DFT results

PBE gives the (010) surface of M'-yttrium tantalate (P2/c, monoclinic) (slab thickness = 16.6 Å) a mean nearest-neighbor separation of 1.971 Å, a vertical distance between the film's topmost and bottommost nuclei of 15.65 Å and a separation of the closest pair of atoms of 1.845 Å.
LDA predicts that ilmenite-type MnCoO3 (remark: not the ground state) has a density of states N(E) averaged over approximately E_F ± 0.4 eV of 0.849 states/eV per atom, a DOS spin polarization near E_F of -44.33 % and a largest on-site spin moment of 2.537 Bohr magnetons.
PBE+D3(BJ) gives Be2BrCl3 (Cm) (remark: doubtful) a direction-averaged hole mass m_h (harmonic mean) of 3.836 m0.
PBE0 gives a Si(Bi) center in beta-bismuth tetratitanate (1 in every 4 substituted) (remark: doubtful) a calculated maximum gap around the Fermi energy of 2.793 eV. As measured, undoped Bi2Ti4O11 (monoclinic, C2/c) has an optical gap of 3.24 eV (powder, UV-Vis diffuse reflectance).
MS2 predicts that RuO2 (ruthenium dioxide) (I4_1/amd, tetragonal) has a density of states N(E) averaged over approximately E_F ± 0.4 eV of 0.598 states/eV per atom.
PBEsol gives the (11-20) surface of Sn2PbSeTe2 (P3m1, trigonal) (slab thickness = 8.8 Å) a surface energy σ of 0.3 J/m2.
rev-vdW-DF2 gives a sheet of ZrI2 (Pmn21) (2 layers) (remark: doubtful: the result may have an error that comes from the set-up or the analysis) an ionisation energy of 4.2 eV.
HSE06@PBE predicts that the (100) surface of CaPbB4C4 (I422, tetragonal) (slab thickness = 10.8 Å) has a calculated E_gap of 1.0 eV.
PBEsol gives ScAlO3 (scandium aluminate) (R3c, rhombohedral) a low-frequency dielectric constant of 15.
PBEsol gives Sc2GaAlN4 (P4/mmm, tetragonal) (remark: doubtful) a low-frequency dielectric constant of 88.
PBE gives a (10-10)-oriented film of CrFe2 (~10 Å thick ({211} of the parent cubic lattice), outermost Fe replaced by Ni) (remark: doubtful) a WF of 4.6 eV.
PBE predicts that Ba2ZrPbO6 (Fm-3m, cubic) has a bulk modulus B of 129 GPa.
revPBE gives the (10-11) surface of AuAg2 (P-3m1, trigonal) (slab thickness = 4.8 Å) a density of states N(E) averaged over approximately E_F ± 0.2 eV of 0.312 states/eV per atom.
LDA predicts that a neutral Sb(Ga) center (site 1 of 2) in InGaAlSb2As (Pm, monoclinic) (supercell size: 24 atoms, reference: pure elements) (remark: doubtful: it includes the strain energy of another functional's geometry) has a defect formation energy of 1.4 eV.
HSE06 predicts that a Bi(Mo) center in WMoTe4 (P-3m1, trigonal) (25% Bi-doped) (remark: doubtful) has a net spin magnetization integrated over the cell of 0.500 Bohr magnetons and a largest on-site spin moment of 0.120 Bohr magnetons.
PBEsol predicts that Heusler MnFe2Si has a ΔE_f of -0.4 eV atom⁻¹.
HSE06 gives the (110) surface of ZnSe (zinc selenide) (slab thickness = 10.0 Å) a calculated minimum vertical band gap of 2.943 eV. Measurements on bulk ZnSe (F-43m) find a band gap of 2.8 eV (bulk).
PBEsol predicts that a (100)-oriented film of Na3Sn (~10 Å thick, outermost Na replaced by Cd) has a WF of 3.3 eV.
PBE gives the (010) surface of PtPdSe4 (P2_1/c, monoclinic) (slab thickness = 11.8 Å) an EA of 4.4 eV.
HSE06@PBE gives Mg4ZnO5 (Immm, orthorhombic) a calculated E_gap of 5.0 eV.
WC predicts that the (100) surface of tetragonal double perovskite Sr2GaSbO6 (slab thickness = 8.3 Å) (remark: doubtful: it includes the strain energy of another functional's geometry) has a surface energy σ of 1.3 J/m2.
PBEsol gives the (010) surface of TiPdSi2 (Pmn2_1, orthorhombic) (slab thickness = 17.2 Å) a mean nearest-neighbor separation of 2.503 Å, a vertical distance between the film's topmost and bottommost nuclei of 15.60 Å and a separation of the closest pair of atoms of 2.404 Å.
PBE predicts that a neutral O vacancy (next to 1 Nb) in Ba2FeNbO6 (Amm2) (30-atom cell) (remark: not the ground state) has an average nearest-neighbor outward relaxation at the defect site of 0.117 Å and a maximum atomic displacement in the host lattice of 0.205 Å.
PBEsol gives the (100) surface of alpha-gallium (slab thickness = 6.8 Å) a mean nearest-neighbor separation of 2.561 Å, a vertical distance between the film's topmost and bottommost nuclei of 4.412 Å and a separation of the closest pair of atoms of 2.548 Å.
PBE+D3(BJ) predicts that CoNiO4 (P2/m, monoclinic) has a density of states N(E) averaged over approximately E_F ± 0.2 eV of 0.465 states/eV per atom, a DOS spin polarization near E_F of -77.80 % and a largest on-site spin moment of 0.701 Bohr magnetons.
rev-vdW-DF2 predicts that CuFeCl4 (C2/m, monoclinic) has a cell parameter a of 11.60 Å, a lattice parameter b of 3.438 Å, a cell length c of 6.308 Å, a ρ of 3.479 g cm⁻³, a mean nearest-neighbor separation of 2.396 Å and a cell angle beta (conventional cell) of 97.55 °.
r²SCAN predicts that the (010) surface of TaNb (Cmmm, orthorhombic) (slab thickness = 9.3 Å) has a WF of 4.8 eV.
LDA predicts that the (100) surface of Sc2InAl2N5 (C2/m, monoclinic) (slab thickness = 17.6 Å) has a calculated E_gap of 0.4 eV.
PET-OMAD-S (machine-learned potential) gives Ga2AlPAs2 (Imm2, orthorhombic) a bulk modulus B of 70 GPa.
LDA gives the (10-11) surface of As3P (R-3m, rhombohedral) (slab thickness = 5.4 Å) (remark: doubtful: it includes the strain energy of another functional's geometry) a surface energy σ of 0.4 J/m2.
MACE-MPA-0 (machine-learned potential) predicts that a neutral Va(Ga) center in Ga2Al2GeO8 (C2/m, monoclinic) (supercell size: 26 atoms, reference: pure elements) has a defect formation energy of 9.1 eV.
rVV10 gives a 2D sheet of CdCl2-type cobalt chloride (3-layer slab) an ionisation energy of 6.6 eV.